DFT (r2SCAN) gives $\mathrm{Hf_{Co}}^{0}$ in HfRh$_2$Co (P4/mmm) (32-atom cell) a mean outward displacement of first-shell atoms from the defect site of 0.073 Å and a maximum atomic displacement in the host lattice of 0.204 Å.

DFT (r2SCAN) gives the (100) surface of Al5P4Sb (I-4) (4.4 Å film) an IP of 5.25 eV.

DFT (PBEsol) predicts that a neutral H interstitial in ScInTe2 (R3m) (28-atom cell) has a density of electronic states g(E) within roughly 0.4 eV on either side of the Fermi level of 0.151 states/eV per atom.

r2SCAN+rVV10 gives MoRu$_2$Ni$_2$ (I4mm) a density of electronic states g(E) within roughly 0.2 eV on either side of the Fermi level of 1.127 states/eV per atom.